We ran PBE+D3(BJ) on trigonal Mo₂S₃Se (space group P3m1) (-1.5% axial strain in the [11̄00] direction) and found that its theoretical lowest direct bandgap is 1.385 eV.